First-principles data

- KLuZnTe$_3$ (Cmcm, orthorhombic): r2SCAN+rVV10 shear modulus G 13 GPa, modulus of elasticity 33 GPa
- BaCa$_2$(CO$_3$)$_2$F$_2$ (Cmcm, orthorhombic): r2SCAN meta-GGA shear modulus G 34 GPa, modulus of elasticity 86 GPa
- Sr$_2$TiPt$_7$P$_3$ (I$\bar{4}$m2, tetragonal): r2SCAN meta-GGA shear modulus G 55 GPa, modulus of elasticity 148 GPa
- Sc$_2$PtSn (Fm$\bar{3}$m, cubic): r2SCAN+rVV10 shear modulus G 22 GPa, modulus of elasticity 61 GPa
- Ra$_7$Ca$_2$Mn$_3$V$_2$O$_{20}$ (R$\bar{3}$m, rhombohedral): r2SCAN+U shear modulus G 47 GPa, modulus of elasticity 121 GPa
- CdZn$_3$S$_4$ (P$\bar{4}$3m, cubic): r2SCAN meta-GGA shear modulus G 29 GPa, modulus of elasticity 77 GPa
- rutile titanium dioxide: r2SCAN+rVV10 shear modulus G 118 GPa, modulus of elasticity 305 GPa [experiment: shear modulus 113.1 GPa (rutile), Young's modulus 283 GPa (rutile, ceramic)]
- Zn$_3$BeSe$_4$ (I$\bar{4}$2m, tetragonal): r2SCAN meta-GGA shear modulus G 35 GPa, modulus of elasticity 90 GPa
- Zr3Cu4Ge4 (Immm): DFT (PBEsol) shear modulus G 76 GPa, modulus of elasticity 195 GPa
- CuSn$_2$Sb$_3$ (P$\bar{3}$m1, trigonal): r2SCAN+rVV10 shear modulus G 24 GPa, modulus of elasticity 63 GPa
- CsCl-type TiFe: r2SCAN meta-GGA shear modulus G 117 GPa, modulus of elasticity 295 GPa
- Nb$_2$Sn (I4/mmm, tetragonal): r2SCAN meta-GGA shear modulus G 85 GPa, modulus of elasticity 216 GPa